isolated Ir adatom on the clean p(2×2) buckled-dimer Si(100) surface, any adsorbate–surface reaction included by rev-vdW-DF2 (remark: the same calculation in r2SCAN+rVV10 missed its lab check; it reacts with the surface, and a lower structure may well be missing) => atomic binding energy to the surface, referenced to the atom in vacuum (positive if bound) 7.44 eV
cubic ScAl (space group Pm-3m), freestanding 1.85-nm-thick (111)-oriented thin film, 19-atomic-layer slab with two Al-terminated surfaces by RPBE on rescaled r²SCAN geometries => density of states at the Fermi level 0.506 states/(eV atom)
0.25 ML O(fcc)/Ir(111)-(2×2), surface O atom (bonded to 3 Ir, and to Al of the adsorbate; 0.1 Å above the adsorbate-free surface's top heavy atom) beside intact adsorbed AlMeCl2, adsorbed at a surface density of 0.98 × 10¹⁴ per cm² by r²SCAN+rVV10 (remark: at best metastable, as a reacted form is lower) => minimum bond distance r_min(O–Ir) 2.11 angstrom, distance from O to its farthest bonded Ir neighbor 2.15 angstrom, O(surface)-Al(adsorbate) bond distance 1.82 angstrom
2H-aluminum nitride, Ag_Al, charge 0, spin 1, about C1 symmetry, nucleus: N with 3 Al at 1.87 to 1.89 Å and 1 Ag at 2.17 Å, with the most spin by hybrid DFT (HSE06) => ¹⁴N Fermi contact hyperfine constant 10.1 MHz, axial part b of the ¹⁴N hyperfine interaction (A∥ = a_iso + 2b) 11.3 MHz, e²Qq/h (¹⁴N) 4.15 MHz, ηQ 0.08, Voronoi atomic spin population ρ 0.471 electrons, s-projected spin magnetization within the atom's PAW sphere 0.013 electrons
W(110) slab with a p(2×1) array of O adatoms in threefold-coordinated hollows (½ monolayer), N atom (in C6H18HfN3; bonded to 2 C and Hf; one of 2 alike) of the adsorbed product of the step Hf(NMe2)4 → Hf(NMe2)3* + NMe2*, adsorbed at a surface density of 0.88 × 10¹⁴ per cm² by RPBE ΔSCF on r²SCAN+rVV10 geometries (remark: its lab check passed, but had no case like this; the product may have lower forms; the hole is probably overscreened in this small cell) => N 1s binding energy (referenced to the Fermi level, calibrated to one measured line) 398.06 eV
AlSb (space group F-43m), cleavage on the (100) plane, cut between atomic planes 1.54 Å apart, with Al outermost on one side and Sb on the other by DFT (r2SCAN) (remark: not checked against measurements; the clean faces are a reconstruction, which may need heat to form; may depend on the slab's thickness) => relaxed W_sep (1×1 cell, total for the two surfaces) 2.83 J m-2
aqueous cleavage of the Si-N bond of Si(SiH3)2(NH2)-NHSiH3 (a cluster model of silicon-rich nitride) by HF with H3O⁺, explicit solvation by 3 extra waters, 1 molar etchant in preassociated form, associative channel by PBE0-D3(BJ)/SMD//B3LYP-D4 (remark: this method missed its lab check; the change with temperature is unreliable; probably overstates the barrier, as another protonated group would leave first; rough, as its top isn't a saddle; ωB97M-V's Si-N barriers are far below those from measured etch rates) => log10 of the pseudo-first-order Eyring rate constant per bond in s⁻¹ at 80 °C and 1 mol/L preassociated etchant 9.5
an extra Li atom in amorphous TeO2, charge +1, mean over cells' lowest sites by DFT (r2SCAN) (remark: a learned potential made the glass) => QB(Li) 0.90 e, net spin magnetization 0.0 μB